Task: estimate the HSE06 ΔSCF on r²SCAN geometries result for a Zn atom (neighbours O at 1.89, 1.91 and 1.97 Å; nearest metal In at 2.92 Å; 2.59 Å from the defect) at an O vacancy (charge +2; the missing O was bonded to 1 In and 3 Zn; nearest metals Zn at 2.2 Å, Zn at 2.6 Å, In at 2.7 Å, Zn at 2.7 Å and Zn at 3.3 Å) in amorphous In-Ga-Zn-O (In:Ga:Zn = 3:1:1) (remark: not checked against measurements; a learned potential made the glass; without the cell's charged background, about 0.2 eV higher per unit of positive charge).
Answer: Zn 2p chemical shift in binding energy, referenced to the average of all Zn sites in the defect-free film 1.05 eV

Q: What does HSE06 hybrid DFT give for interstitial Mo in tetragonal hafnium(IV) oxide (remark: a lower state may be missing; this method missed its lab check on levels)?
A: The ZPL energy for electron capture by the +3 charge state is 3.47 eV, the relaxation energy for electron capture in charge state +3 is 1.03 eV, the mean phonon energy E_ph for capture of an electron by the +3 charge state is 61 meV, the lower limit of the Huang-Rhys parameter for electron capture at q = +3 is 16.9, the classical electron capture barrier for charge state +3 is 1.46 eV and the photoluminescence peak energy for radiative recombination of a conduction-band electron with the defect in charge state +3 is 2.45 eV.